Relaxed structures from a DFT study of the aqueous cleavage of the Si-O bond of Si(OH)3-OPO(OH)2 (a cluster model of phosphosilicate glass) by HO2⁻ (keeping its O-O bond); 3 further explicit waters

They can include metastable forms and fragments. Learned potentials proposed many of the starting structures.

The reactants' complex (12 H, 12 O, 1 P and 1 Si atoms, charge -1, singlet), relaxed in B3LYP-D4 in a continuum of water:
26
pbc="F F F"
O 2.712 0.249 0.599
P 1.173 0.627 0.682
O 0.69 1.159 -0.65
O 0.965 1.501 1.88
O 0.487 -0.8 0.932
Si -0.966 -1.573 0.831
O -2.075 -0.869 1.777
O -1.422 -1.631 -0.731
O -0.796 -3.068 1.47
O -2.359 1.787 1.645
O -1.415 2.543 2.427
O 0.55 -0.827 -2.414
O -1.693 2.362 -0.84
O 3.109 -1.357 -1.473
H -0.787 1.95 -0.81
H -0.532 2.11 2.222
H 0.604 0.027 -1.903
H -0.755 -1.409 -1.43
H -0.322 -3.739 0.955
H 2.229 -1.303 -1.916
H -2.172 0.121 1.748
H 0.358 -0.589 -3.334
H -1.541 3.306 -0.997
H -2.167 2.072 0.698
H 3.199 -2.283 -1.198
H 2.924 -0.367 -0.169

The products' complex (12 H, 12 O, 1 P and 1 Si atoms, charge -1, singlet), relaxed in B3LYP-D4 in a continuum of water:
26
pbc="F F F"
O -0.622 -0.807 1.862
P -1.444 -1.329 0.715
O -2.488 -0.222 0.224
O -2.412 -2.446 1.326
O -0.688 -1.871 -0.475
Si 0.55 1.308 -1.653
O 1.774 1.41 -0.608
O 0.249 -0.156 -2.282
O 0.907 2.39 -2.818
O -0.929 1.674 -0.919
O -0.868 2.906 -0.157
O 2.028 -0.443 1.239
O 1.894 -2.768 -0.285
O -0.549 1.879 2.255
H -2.032 0.543 -0.215
H -2.917 -2.948 0.663
H 1.88 0.711 0.11
H -0.107 -0.851 -1.658
H 0.268 2.538 -3.531
H -0.739 2.551 0.779
H 2.186 -1.263 0.718
H 1.097 -0.561 1.547
H 2.262 -2.682 -1.177
H 0.942 -2.517 -0.379
H 0.347 2.058 2.577
H -0.588 0.895 2.141

An intermediate (12 H, 12 O, 1 P and 1 Si atoms, charge -1, singlet), relaxed in B3LYP-D4 in a continuum of water:
26
pbc="F F F"
O 3.77 0.094 -0.155
P 2.435 0.266 -0.795
O 2.145 1.793 -1.133
O 2.4 -0.519 -2.166
O 1.256 -0.229 0.046
Si -0.328 0.261 0.786
O 0.255 -0.121 2.295
O -0.122 1.793 0.101
O -1.056 -0.891 -0.196
O -1.839 0.728 1.631
O -2.783 1.388 0.745
O -0.087 -1.11 -2.718
O 3.024 -0.676 2.476
O -3.855 -1.03 -0.01
H 1.243 2.041 -0.764
H 1.453 -0.732 -2.465
H 1.209 -0.356 2.33
H -0.896 2.372 0.163
H -2.023 -1.009 -0.095
H -3.34 0.634 0.438
H -0.533 -0.44 -3.257
H -0.497 -1.036 -1.814
H 3.45 -0.092 3.122
H 3.381 -0.392 1.604
H -4.304 -1.567 0.663
H -4.357 -1.169 -0.829
